compound  system  method  remark  result
amorphous In-Zn-O with In:Zn = 5:1  In atom (bonded to 6 O; to 5 O without the defect; 3.25 Å from the defect) at interstitial H (charge -1; as a hydroxyl; nearest metals Zn at 2.4 Å, In at 2.6 Å, In at 2.9 Å, In at 3.0 Å and In at 3.0 Å)  r2SCAN  not checked against measurements; a learned potential made the glass; the structure isn't a minimum in HSE06; it may ionize in a larger cell; metals trap two of the electrons, and in HSE06 such forms are almost never as stable as charge +1; includes a lasting rearrangement of the glass; without the cell's charged background, about 0.2 eV higher per unit of positive charge; with the core hole its sign may differ  In 1s XPS binding energy shift (initial-state approximation) referenced to the mean of all In sites in the defect-free film -0.12 eV; initial-state chemical shift of the In 1s XPS binding energy from the same atom's defect-free value -0.09 eV
gaseous SiMe2Cl2  name: dichlorodimethylsilane  binary-encounter-Bethe (BEB) theory on G0W0 levels//ωB97X-D3(BJ)  not checked against measurements  rate coefficient for ionization by electron impact (Maxwell–Boltzmann distribution, k_BT_e = 2 eV) 2.4e-16 m³/s; rate coefficient for ionization by electron impact (Maxwell–Boltzmann distribution, k_BT_e = 3 eV) 2.5e-15 m³/s; rate coefficient for ionization by electron impact (Maxwell–Boltzmann distribution, k_BT_e = 5 eV) 1.9e-14 m³/s; rate coefficient for ionization by electron impact (Maxwell–Boltzmann distribution, k_BT_e = 10 eV) 1.1e-13 m³/s